Simulation summary

When Hf2NbCr2N5 (R3m) is calculated with LDA, the unit-cell parameter a is 3.066 Å, the unit-cell parameter c is 35.97 Å, the ρ_calc is 10.61 g/cm^3, the mean nearest-neighbour distance is 2.115 Å, the shortest Hf–neighbor distance in the first coordination shell is 2.169 Å and the longest Hf bond length in the first coordination shell is 2.223 Å.